First-principles data

SnGe (space group P4̄m2), P on the Ge site (next to 2 Ge and 2 Sn), 1 out of 16
functional: BEEF-vdW
average DOS within approximately ±0.4 eV of the Fermi level: 0.176 states/eV per atom

Ti₄C₃O (space group R3̄m)
functional: LDA
average DOS within approximately ±0.4 eV of the Fermi level: 0.398 states/eV per atom

C40 TiSi2 (space group P6222), Cd substituting for Si, 5.56% Cd
functional: SOGGA
average DOS within approximately ±0.4 eV of the Fermi level: 0.511 states/eV per atom

HfTi4Te10 (space group P-3m1), neutral Ti vacancy (site 1 of 2), 45-atom cell
functional: r2SCAN+D3(BJ)-ATM
average DOS within approximately ±0.4 eV of the Fermi level: 0.481 states/eV per atom

BaIrS₂ (space group Cmcm)
functional: HSE06
average DOS within approximately ±0.4 eV of the Fermi level: 0.335 states/eV per atom

B2 nickel monoaluminide (space group Pm3̄m), Ru on the Ni site, 1 out of 16
functional: LAK
average DOS within approximately ±0.4 eV of the Fermi level: 0.467 states/eV per atom

TaWMoP₃ (space group R3), Hf on the W site, 1 out of 4
functional: r2SCAN
average DOS within approximately ±0.4 eV of the Fermi level: 0.407 states/eV per atom

Sc₅In₂Al (space group Fmmm)
functional: r2SCAN+D3(BJ)+SOC
average DOS within approximately ±0.4 eV of the Fermi level: 1.083 states/eV per atom

ZrRhCuSi2 (space group I-4m2)
functional: r2SCAN
average DOS within approximately ±0.4 eV of the Fermi level: 0.457 states/eV per atom

Zr₂Ti₆Si₇Ge (space group Cm), neutral Si-site vacancy (site 1 of 5), supercell of 32 atoms
functional: PBEsol
average DOS within approximately ±0.4 eV of the Fermi level: 0.528 states/eV per atom

Mg4RhAu2Ag (space group R-3m)
functional: r2SCAN
average DOS within approximately ±0.4 eV of the Fermi level: 0.311 states/eV per atom

Sc₂AgSi₂ (space group P4/mbm), neutral Sc-on-Ag antisite, supercell of 30 atoms
functional: BLYP
average DOS within approximately ±0.4 eV of the Fermi level: 0.542 states/eV per atom

NiCu₆Zn (space group P4/mmm), neutral Ni-site vacancy, supercell of 32 atoms
functional: AM05
average DOS within approximately ±0.4 eV of the Fermi level: 0.378 states/eV per atom

Sc₄IrAl₃ (space group Pmmm), neutral Sc-on-Al antisite (next to 6 Al and 8 Sc), supercell of 32 atoms
functional: PBEsol
average DOS within approximately ±0.4 eV of the Fermi level: 0.600 states/eV per atom

Ti4CuAl5 (space group P3m1), neutral Al vacancy (site 4 of 5), 40-atom cell
functional: HSE06
average DOS within approximately ±0.4 eV of the Fermi level: 0.517 states/eV per atom

hexagonal Ti₃Sn, Cu on the Sn site, 1 out of 6
functional: MS-B86bl
average DOS within approximately ±0.4 eV of the Fermi level: 1.114 states/eV per atom

AlBNSb (space group P3m1)
functional: HSE06
average DOS within approximately ±0.4 eV of the Fermi level: 0.050 states/eV per atom

Mo₃VS₄Te₄ (space group Imm2)
functional: r2SCAN+rVV10
average DOS within approximately ±0.4 eV of the Fermi level: 0.405 states/eV per atom

Ti₃TaNb₃C₇ (space group R3m), N on the C site (site 5 of 7), doped with 4.76% nitrogen
functional: r2SCAN+SOC
average DOS within approximately ±0.4 eV of the Fermi level: 0.293 states/eV per atom

Zr₄RhCo (space group I422), Hf on the Zr site, 1 out of 16
functional: PBEsol
average DOS within approximately ±0.4 eV of the Fermi level: 1.239 states/eV per atom

Zr5RuSb3 (space group P63/mcm), Ge substituting for Sb, 1 in 12
functional: r2SCAN
average DOS within approximately ±0.4 eV of the Fermi level: 0.653 states/eV per atom

PdAuIn₄ (space group P4/mmm), neutral Pd-on-Au antisite, supercell of 24 atoms
functional: r2SCAN
average DOS within approximately ±0.4 eV of the Fermi level: 0.362 states/eV per atom

Zr₅Pb₃O (space group P6₃/mcm), Cl on the O site, 1 out of 4
functional: r2SCAN
average DOS within approximately ±0.4 eV of the Fermi level: 0.515 states/eV per atom

Ba₂RuRhGe₂ (space group P4̄m2), Pt on the Rh site, 1 out of 4
functional: HSEsol
average DOS within approximately ±0.4 eV of the Fermi level: 0.494 states/eV per atom

MoIr₂Co (space group Amm2), Fe on the Ir site (site 2 of 3), 1 out of 16
functional: r2SCAN+rVV10
average DOS within approximately ±0.4 eV of the Fermi level: 0.620 states/eV per atom
spin polarization P close to the Fermi level: 3.11 %
net spin magnetization integrated over the cell: 11.1 μ_B
largest local magnetic moment (spin contribution): 2.309 μ_B

Ti₂Mo₄Si₅ (space group C2/c), neutral Ti-on-Si antisite (next to 4 Mo, 2 Si and 4 Ti), supercell of 44 atoms
functional: r2SCAN
average DOS within approximately ±0.4 eV of the Fermi level: 0.589 states/eV per atom

Ti2WGa2 (space group P4/mbm)
functional: TM
average DOS within approximately ±0.4 eV of the Fermi level: 0.630 states/eV per atom

tungsten mononitride (space group Cmcm)
functional: r2SCAN+D3(BJ)-ATM
average DOS within approximately ±0.4 eV of the Fermi level: 0.300 states/eV per atom

In5S8 (space group I-4m2), neutral S interstitial, 26-atom cell
functional: PBEsol
average DOS within approximately ±0.4 eV of the Fermi level: 0.080 states/eV per atom

Co3Pd2 (space group P63/mmc)
functional: HSEsol
average DOS within approximately ±0.4 eV of the Fermi level: 0.351 states/eV per atom
spin polarization P close to the Fermi level: -34.12 %
largest local magnetic moment (spin contribution): 2.243 μ_B

Co₃Sn₇ (space group Im3̄m), Ga on the Sn site (7-fold site), 1 out of 28
functional: PBEsol
average DOS within approximately ±0.4 eV of the Fermi level: 0.440 states/eV per atom

CaPt₃P (space group C2/m), neutral Pt-site vacancy (9-fold site), supercell of 30 atoms
functional: PBEsol
average DOS within approximately ±0.4 eV of the Fermi level: 0.382 states/eV per atom